Simulation summary

Within GGA-PBE, GaIn2N3 (gallium indium nitride) (space group P3m1, no. 156) is found to have a volume of 14.7 Å3/atom.